First-principles data

gas-phase dissociation AlMe2(dmae) → AlMe2 + dmae, dmae: 2-dimethylaminoethoxo
functional: ωB97M-V//ωB97X-D3(BJ)
remark: not checked against measurements
bond strength (BDE, 0 K): 5.95 eV

amorphous InGaZnO4, O atom (neighbours Ga at 1.83 Å (which has 4 O), Ga at 1.92 Å (4 O), In at 2.28 Å (4 O); 2.8 Å from the defect) at an O vacancy (charge 0; the missing O was bonded to 2 In and 2 Ga; nearest metals In at 1.6 Å, Ga at 2.0 Å, Ga at 2.4 Å, In at 2.6 Å and Zn at 2.9 Å)
functional: r2SCAN
remark: such values missed their lab check; a learned potential made the glass
¹⁷O quadrupolar coupling constant C_Q: 4.64 MHz
asymmetry ηQ of the quadrupole coupling tensor: 0.58

interstitial H in amorphous In-Ga-Zn oxide (In:Ga:Zn = 1:2:1), charge -1, with H bonded to Ga at 1.58 Å, Zn at 2.05 Å, and 2.40 Å from the nearest O
functional: r2SCAN
remark: a learned potential made the glass; this method's wavenumbers just missed their lab check
highest harmonic wavenumber of H: 1807 cm^-1
Bader atomic charge of H: -0.44 e

amorphous InGaZnO_x (In/Ga/Zn molar ratio 1/3/2), O atom (bonded to 3 Ga at 1.83 to 2.04 Å), defect-free, quenched sample 3
functional: r2SCAN
remark: such values missed their lab check; a learned potential made the glass
¹⁷O quadrupolar coupling constant C_Q: 4.43 MHz
asymmetry ηQ of the quadrupole coupling tensor: 0.23